With HSE06, we obtain for a neutral O_i center in FeCo3 in I4/mmm (32-atom cell, Co-rich) (remark: doubtful: it includes the strain energy of another functional's geometry) an E_f of -0.01 eV.
With r2SCAN, we obtain for a neutral Cu interstitial in CsKZn2As2 in P-3m1 (24-atom cell, from the pure elements) (remark: doubtful) an E_f of 1.95 eV.
Calculations on a neutral Sn vacancy (next to 1 Si and 3 Sn) in Sn3Si5 in P3m1 (32-atom cell, Sn-rich) with PET-OMAD-S (machine-learned potential) yield an E_f of 0.06 eV.
Calculations on a neutral Mg_Au center in Mg2Au in Pnma (24-atom cell, Au-rich) with PET-OMAD-S (machine-learned potential) yield an E_f of 2.48 eV.
Calculations on a neutral Ti_Zn center in Ti3ZnN in Pm-3m (35-atom cell, from the pure elements) with PET-MAD-S 1.6 (machine-learned potential) yield an E_f of 0.25 eV.
Calculations on a neutral V_Pt center in SrPt2Zn4 in P42/mnm (28-atom cell, from the pure elements) with r2SCAN yield an E_f of 2.00 eV.
Calculations on a neutral V_Sc center in Sc2Se in P-3m1 (27-atom cell, Se-rich) with r2SCAN yield an E_f of 0.11 eV.
Calculations on a neutral V_Se center (site 2 of 7) in HfZr4Se7Te3 in P3m1 (45-atom cell, from the pure elements) with MS1 (remark: doubtful: it includes the strain energy of another functional's geometry) yield an E_f of 3.40 eV.